According to DD-PBE0 on HSE06 geometries, the P-F pair (PSi–FC) in 4H-SiC (4H polytype, charge +1, spin 1/2, on the hexagonal site of Si and the quasi-cubic site of C, about C1 symmetry, nucleus: C with 1 P at 1.87 Å and 3 Si at 1.88 to 1.91 Å, 4.88 Å from the atom with the most spin) has an isotropic ¹³C hyperfine coupling a of 31.7 MHz, an axial ¹³C hyperfine coupling b (A∥ = a + 2b) of 2.36 MHz and a net spin on the atom (in its Voronoi cell) of 0.030 electrons. At the DFT-HSE06 level, C on Si's site next to a vacancy of Si in zinc-blende SiGe (space group F-43m) (an ordered alloy, charge +1, spin 1/2, about Cs symmetry, nucleus: C with 4 Ge at 2.07 to 2.09 Å, part of the defect, 2.07 Å from the atom with the most spin) (remark: sensitive to the k-mesh) shows an isotropic ¹³C hyperfine coupling a of 27.5 MHz, an axial ¹³C hyperfine coupling b (A∥ = a + 2b) of 5.15 MHz, a net spin on the atom (in its Voronoi cell) of 0.058 electrons, a net s spin on the atom (in its PAW sphere) of 0.004 electrons and a net p spin on the atom (in its PAW sphere) of 0.026 electrons. At the DFT-HSE06 level, a C interstitial (C_i) in diamond (C) (charge -1, spin 1/2, about C2v symmetry, nucleus: C with 3 C at 1.30 to 1.41 Å, part of the defect and with the most spin) shows an isotropic ¹³C hyperfine coupling a of 83.2 MHz, an axial ¹³C hyperfine coupling b (A∥ = a + 2b) of 78.0 MHz, a net spin on the atom (in its Voronoi cell) of 0.658 electrons, a net s spin on the atom (in its PAW sphere) of 0.026 electrons and a net p spin on the atom (in its PAW sphere) of 0.422 electrons. According to DFT-HSE06, the C-C pair (CO–CO) in α-quartz SiO2 (charge -1, spin 1/2, about C1 symmetry, nucleus: C with 1 C at 1.48 Å and 2 Si at 1.80 to 1.81 Å, part of the defect and with the most spin) has an isotropic ¹³C hyperfine coupling a of 22.8 MHz, an axial ¹³C hyperfine coupling b (A∥ = a + 2b) of 34.1 MHz, a net spin on the atom (in its Voronoi cell) of 0.380 electrons, a net s spin on the atom (in its PAW sphere) of 0.009 electrons and a net p spin on the atom (in its PAW sphere) of 0.177 electrons. At the DFT-HSE06 level, the Zn-C pair (ZnSi–CSi) in c-Si (charge -1, spin 1/2, about Cs symmetry, nucleus: C with 3 Si at 1.93 to 1.94 Å and 1 Zn at 2.12 Å, part of the defect, 3.99 Å from the atom with the most spin) shows an isotropic ¹³C hyperfine coupling a of -3.22 MHz, an axial ¹³C hyperfine coupling b (A∥ = a + 2b) of 1.11 MHz, a net spin on the atom (in its Voronoi cell) of 0.006 electrons and a net p spin on the atom (in its PAW sphere) of 0.003 electrons. At the r2SCAN on HSE06 geometries level, C in an interstitial position (C_i) in monoclinic HfO2 (space group P2_1/c) (charge +3, spin 1/2, about C1 symmetry, nucleus: C with 3 O at 1.35 to 1.39 Å and 3 Hf at 2.62 to 2.74 Å, part of the defect and with the most spin) (remark: this charge is never the stable one; in a test radical the isotropic part was over 25% off the all-electron value) shows an isotropic ¹³C hyperfine coupling a of 509 MHz and an axial ¹³C hyperfine coupling b (A∥ = a + 2b) of 65.1 MHz. According to r2SCAN on HSE06 geometries, the C-C pair (CSi–CN) in β-Si3N4 (charge +2, spin 1/2, on the N site with 3 Si at a mean 1.73 Å, about Cs symmetry, nucleus: C with 1 N at 1.44 Å, 1 C at 1.47 Å and 1 Si at 1.95 Å, part of the defect and with the most spin) (remark: in a test radical the isotropic part was over 25% off the all-electron value) has an isotropic ¹³C hyperfine coupling a of 179 MHz and an axial ¹³C hyperfine coupling b (A∥ = a + 2b) of 81.6 MHz.